harmonic transition-state theory on rev-vdW-DF2 predicts that the Langmuir–Hinshelwood step H2O2* + O* → OOH* + OH* on the (110) surface of Mo precovered with 10.7 O per nm² (in-plane cell area 1.12 nm²) (remark: this method missed its lab check on clean surfaces' barriers; an adsorbed state may be short-lived; the layer has a lower arrangement that the search missed; the layer rearranges into a higher form than its reference, and a lower one may exist; only an estimate, as no saddle converged) has a 200 °C forward rate constant per site at unit coverages, log10(k/s⁻¹) of 8.2, a 300 °C forward rate constant per site at unit coverages, log10(k/s⁻¹) of 9.0 and a 400 °C forward rate constant per site at unit coverages, log10(k/s⁻¹) of 9.5.
r²SCAN+rVV10 gives the etch step *Ga + *AsH2 + HBr(g) → *Ga-Br + AsH3(g) (HBr turning AsH2 into AsH3, with its Br going to Ga; once the site has reacted with 2 HBr) on bare (110)-oriented In0.5Ga0.5As substrate (simulation cell of 1.46 nm²) (remark: its k-points omit Γ, so the gap may be too wide; the alloy is an ordered stand-in) a bottom of the slab's unoccupied states relative to vacuum at the end of the step, with any evolved gas removed of -4.50 eV.
RPBE//r²SCAN+rVV10 gives the etch step *CoF + *F → CoF2(g) (the Co is an adatom, and takes F from the terrace) on Co(0001) whose terrace holds 1.2 F atoms per nm² (surface area of 0.84 nm² per cell) (remark: not checked against measurements; its electronic state is in doubt; the open-shell product is less sure) a desorption energy of the gaseous product from its lowest adsorbed form found of 1.68 eV.
rev-vdW-DF2 gives an ordered monolayer of C6H6O (R-OH → RO* + H*, R = phenyl, H* on a surface anion) on clean rutile GeO2(110) (surface density 4.2 molecules per nm², 3 in each cell) (remark: this kind of calculation missed its lab check; sensitive to the slab's thickness; such changes were mostly too negative; protons moved, so the layer isn't quite the equation's product) a work function shift ΔΦ on coating (vacuum-level step, excluding band bending) of -1.60 eV.
optB88-vdW//rev-vdW-DF2 gives the reaction Ru(CH2CHCHCH2)(PhEt)* → Ru(CH2CHCCH2)(PhEt)* + H* on Ru(10-15) precovered with 5.9 O per nm² (1.69 nm² cell, PhEt: ethylbenzene) (remark: the same calculation in rev-vdW-DF2 missed its lab check on clean surfaces' barriers; the layer rearranges into a higher form than its reference, and a lower one may exist; the search may have missed a lower arrangement of the layer) an intrinsic activation energy of the surface step, from the adsorbed reactant of 0.90 eV and an E_TS − E(gas-phase reactant) of -2.08 eV.
BEEF-vdW on rev-vdW-DF2 geometries predicts that an ordered monolayer of the amine C8H19N (R-NH2 → RNH2*, R = octyl) on clean (110) facet of RuO2 (surface density 2.55 molecules per nm², 1 in each cell) (remark: not checked against measurements; r2SCAN+rVV10's magnetism here may be an artefact) has a substrate work function before coating of 5.78 eV.
ωB97X-D3(BJ) gives the transition state of the gas-phase ligand exchange W((CH3)3CN)2(N(CH3)2)2 + SiH2Cl2 → W((CH3)3CN)2(N(CH3)2)Cl + SiH2ClN(CH3)2 (singlet path) a d(W–N) of the breaking bond of 2.21 Å, a Mayer bond order for the W-N bond being cleaved of 0.45, a d(Si–Cl) of the breaking bond of 2.26 Å, a Mayer bond order for the Si-Cl bond being cleaved of 0.78, a forming W–Cl bond length of 2.75 Å and a MBO(W···Cl) for the bond being formed of 0.33.
B3LYP-D4/C-PCM with no outer waters gives [Ru(H2PO4)3(H2O)3] in water (octahedral, doublet, ligand bound by 3 phosphoryl O, protonated at phosphoryl O ×6; ligand, in any protonation state: phosphate) an O–H bond length for the most positively charged H of 0.974 Å, a zero-point vibrational energy of 511.2 kJ mol⁻¹ and a CN(Ru) of 6.
PBEsol ΔSCF on r²SCAN+rVV10 geometries gives a C atom (in C10H14InO4; bonded to H and 2 C; one of 2 alike) of the adsorbed product of the step O-H* + In(acac)3 → O-In(acac)2* + Hacac on hydroxylated wz-ZnO(0001) (5.6 μ-OH nm⁻²) (θ = 0.92 nm⁻²) (remark: its lab check passed, but had no case like this; the slab has an unscreened polarization field; the slab's own field lowers the top's lines by roughly 0.2 eV against the substrate's; the product may have lower forms) a C 1s core-level binding energy (CLBE, from the surface's pre-adsorption vacuum level, aligned to one measured peak) of 287.95 eV.
r2SCAN predicts that an O atom (bonded to 2 Ga and 1 Zn; 2.88 Å from the defect) at an O vacancy holding two H (charge 0; as two H on metals; the missing O was bonded to 1 In and 2 Ga; nearest metals In at 1.9 Å, Ga at 2.0 Å, Ga at 2.5 Å, Ga at 3.2 Å and Ga at 3.6 Å) in amorphous oxide with a metal composition of In:Ga:Zn = 2:3:1 (remark: not checked against measurements; a learned potential made the glass; includes a lasting rearrangement of the glass; with the core hole its sign may differ) has an O 1s binding energy shift in the initial-state approximation, relative to the O mean in the pristine film of 0.46 eV and an initial-state chemical shift of the O 1s XPS binding energy from the same atom's defect-free value of 0.16 eV.
r²SCAN + SOC gives Nb7B4C4 (No. 71) (structure optimized with r2SCAN, axes chosen so that c > b > a) a G/A (ballistic) across (111) of 0.425 ×10¹⁵ S/m².
r²SCAN with semicore states gives an O atom (bonded to 3 In at 2.07 to 2.17 Å) in amorphous oxide with a metal composition of In:Ga:Zn = 10:1:1 (quenched structure 7, no defects) (remark: such values missed their lab check; a learned potential made the glass) a nuclear quadrupole coupling constant C_Q of ¹⁷O of 5.33 MHz.
r²SCAN+rVV10 gives a C atom (in C6H15O3Ti; bonded to H, O and 2 C; one of 2 alike) of the adsorbed product of the step O-Ti(OiPr)3* + H2O → O-Ti(OH)(OiPr)2* + iPrOH (earlier: Ti(OiPr)4 binds at O-H and loses OiPr as iPrOH) on non-crystalline InGaZnO4 carrying 6.9 OH per nm² of surface (θ = 0.86 nm⁻²) (remark: one small patch, and a learned potential made the glass; the surface is metastable, as it has a lower form; the product may have lower forms) a length of the C–H bond of 1.10 Å, a length of the C–O bond of 1.42 Å, a d(C–C) of 1.52 Å and a vertical distance above the highest heavy atom of the adsorbate-free surface of 2.6 Å.
r2SCAN gives an O atom (bonded to 1 In and 2 Ga; 3.36 Å from the defect) at interstitial H (charge +1; as a hydroxyl; nearest metals Ga at 2.5 Å, In at 2.7 Å, In at 2.7 Å, Ga at 2.8 Å and In at 3.1 Å) in amorphous oxide of In and Ga in the atomic ratio 1:1 (remark: not checked against measurements; a learned potential made the glass; without the cell's charged background, about 0.2 eV higher per unit of positive charge; with the core hole its sign may differ) an O 1s binding energy shift in the initial-state approximation, relative to the O mean in the pristine film of -0.02 eV and an initial-state chemical shift of the O 1s XPS binding energy from the same atom's defect-free value of 0.01 eV.
r²SCAN-D4//ωB97X-D3(BJ) gives the gas-phase dissociative ionization e⁻ + Ru(CO)2(tBu-dad) → Ru(CO)2⁺ + tBu-dad + 2 e⁻ (tBu-dad: 1,4-di-tert-butyl-1,4-diazabutadiene) (remark: not checked against measurements; a ground state's spin is unsure) an E_th (thermochemical, 0 K) of 10.64 eV.
r²SCAN on HSE06 geometries gives a pair made of F on the O site and Lu on the Hf site in monoclinic hafnium oxide (charge +1, spin 1/2, on the O site with 3 Hf at a mean 2.08 Å, about C1 symmetry, nucleus: Lu with 6 O at 2.14 to 2.38 Å and 1 F at 2.22 Å, part of the defect, 2.38 Å from the atom with the most spin) an atomic spin population (Voronoi partitioning) of 0.010 electrons.